* gaseous Ti(C5Me5)H3, name: trihydrido(pentamethylcyclopentadienyl)titanium: ωB97M-V//ωB97X-D3(BJ) Ti 3d share of the extra electron's orbital in the relaxed anion 89 %, C 2p share of the extra electron's orbital in the relaxed anion 5 %, root-mean-square radius of the extra electron's orbital in the relaxed anion 1.3 Å